crystal & symmetry & functional & result \\
\hline
FrInH$_{4}$ & #141 & r²SCAN & electron DOS effective mass 0.73 m0; electron effective density of states (Nc) at 300 K 1.6e+19 cm⁻³; energy of the next conduction band above the lowest one 0.04 eV; m$_{h}$* 1.7 m0; DOS effective mass m*$_{DOS}$ (holes) 3.8 m0; N$_{v}$ at 300 K 1.8e+20 cm⁻³ \\
Cs4HBrCl2 & P2/m & r2SCAN+rVV10 & electron DOS effective mass 1.0 m0; electron effective density of states (Nc) at 300 K 2.5e+19 cm⁻³; energy of the next conduction band above the lowest one 0.00 eV; m$_{h}$* 13 m0; DOS effective mass m*$_{DOS}$ (holes) 10 m0; N$_{v}$ at 300 K 8e+20 cm⁻³ \\
C$_{30}$H$_{24}$Cl$_{2}$CuN$_{4}$O$_{2}$ & #2 & r2SCAN+rVV10 & electron DOS effective mass 6.1 m0; electron effective density of states (Nc) at 300 K 3.8e+20 cm⁻³; splitting between the lowest CB and the next like-spin CB 0.00 eV; spin splitting between the conduction band edges 0.02 eV; m$_{h}$* 8.5 m0; DOS effective mass m*$_{DOS}$ (holes) 4.0 m0 \\
GeV$_{3}$O$_{9}$ & #9 & r2SCAN+U & electron DOS effective mass 1.1 m0; electron effective density of states (Nc) at 300 K 3e+19 cm⁻³; splitting between the lowest CB and the next like-spin CB 0.21 eV; spin splitting between the conduction band edges 0.28 eV; m$_{h}$* 4.3 m0; DOS effective mass m*$_{DOS}$ (holes) 4.6 m0 \\
BaMoO$_{3}$ & #20 & r2SCAN+U & electron DOS effective mass 14 m0; electron effective density of states (Nc) at 300 K 1.3e+21 cm⁻³; splitting between the lowest CB and the next like-spin CB 0.00 eV; m$_{h}$* 3.1 m0; DOS effective mass m*$_{DOS}$ (holes) 5.5 m0; N$_{v}$ at 300 K 3.3e+20 cm⁻³ \\
KNa2CuF8 & P-1 & r²SCAN & electron DOS effective mass 13 m0; electron effective density of states (Nc) at 300 K 1.2e+21 cm⁻³; splitting between the lowest CB and the next like-spin CB 0.52 eV; m$_{h}$* 18 m0; DOS effective mass m*$_{DOS}$ (holes) 15 m0; N$_{v}$ at 300 K 1.5e+21 cm⁻³ \\
BaCa$_{2}$S$_{3}$ & #164 & r2SCAN+rVV10 & electron DOS effective mass 1.1 m0; electron effective density of states (Nc) at 300 K 2.9e+19 cm⁻³; energy of the next conduction band above the lowest one 1.72 eV; m$_{h}$* 0.85 m0; DOS effective mass m*$_{DOS}$ (holes) 0.84 m0; N$_{v}$ at 300 K 1.9e+19 cm⁻³ \\
Na4SiO4 & P-1 & r²SCAN & electron DOS effective mass 0.48 m0; electron effective density of states (Nc) at 300 K 8.3e+18 cm⁻³; energy of the next conduction band above the lowest one 1.80 eV; m$_{h}$* 18 m0; DOS effective mass m*$_{DOS}$ (holes) 16 m0; N$_{v}$ at 300 K 1.6e+21 cm⁻³ \\
Gd$_{2}$TeSe$_{2}$ & #71 & r2SCAN+rVV10 & electron DOS effective mass 0.70 m0; electron effective density of states (Nc) at 300 K 1.5e+19 cm⁻³; splitting between the lowest CB and the next like-spin CB 0.17 eV; m$_{h}$* 0.66 m0; DOS effective mass m*$_{DOS}$ (holes) 1.1 m0; N$_{v}$ at 300 K 3.1e+19 cm⁻³ \\
AlBr$_{3}$·6H$_{2}$O & #167 & r2SCAN+rVV10 & electron DOS effective mass 0.40 m0; electron effective density of states (Nc) at 300 K 6.2e+18 cm⁻³; energy of the next conduction band above the lowest one 2.03 eV; m$_{h}$* 2.7 m0; DOS effective mass m*$_{DOS}$ (holes) 2.5 m0; N$_{v}$ at 300 K 1e+20 cm⁻³ \\
TlPbYCl$_{6}$ & #163 & r2SCAN+rVV10 & electron DOS effective mass 1.8 m0; electron effective density of states (Nc) at 300 K 6.2e+19 cm⁻³; energy of the next conduction band above the lowest one 0.00 eV; m$_{h}$* 1.3 m0; DOS effective mass m*$_{DOS}$ (holes) 1.3 m0; N$_{v}$ at 300 K 3.9e+19 cm⁻³ \\
anatase-type SnO2 & I41/amd & r²SCAN & electron DOS effective mass 0.25 m0; electron effective density of states (Nc) at 300 K 3.1e+18 cm⁻³; energy of the next conduction band above the lowest one 3.93 eV; m$_{h}$* 4.0 m0; DOS effective mass m*$_{DOS}$ (holes) 12 m0; N$_{v}$ at 300 K 1e+21 cm⁻³ \\
BaAg$_{2}$SiTe$_{2}$S$_{2}$ & #5 & r2SCAN+rVV10 & electron DOS effective mass 0.49 m0; electron effective density of states (Nc) at 300 K 8.6e+18 cm⁻³; energy of the next conduction band above the lowest one 1.61 eV; m$_{h}$* 0.48 m0; DOS effective mass m*$_{DOS}$ (holes) 0.52 m0; N$_{v}$ at 300 K 9.5e+18 cm⁻³ \\
Fr$_{2}$MoOCl$_{5}$ & #107 & r2SCAN+U+rVV10 & electron DOS effective mass 9.8 m0; electron effective density of states (Nc) at 300 K 7.7e+20 cm⁻³; splitting between the lowest CB and the next like-spin CB 0.00 eV; m$_{h}$* 7.2 m0; DOS effective mass m*$_{DOS}$ (holes) 5.3 m0; N$_{v}$ at 300 K 3e+20 cm⁻³ \\
Fr$_{2}$NaGaP$_{2}$ & #72 & r2SCAN+rVV10 & electron DOS effective mass 0.24 m0; electron effective density of states (Nc) at 300 K 2.9e+18 cm⁻³; energy of the next conduction band above the lowest one 0.18 eV; m$_{h}$* 1.4 m0; DOS effective mass m*$_{DOS}$ (holes) 6.4 m0; N$_{v}$ at 300 K 4e+20 cm⁻³ \\
Tl2PbIn2Br6 & C2/m & r2SCAN+rVV10 & electron DOS effective mass 0.38 m0; electron effective density of states (Nc) at 300 K 5.8e+18 cm⁻³; energy of the next conduction band above the lowest one 0.53 eV; m$_{h}$* 0.62 m0; DOS effective mass m*$_{DOS}$ (holes) 1.0 m0; N$_{v}$ at 300 K 2.5e+19 cm⁻³ \\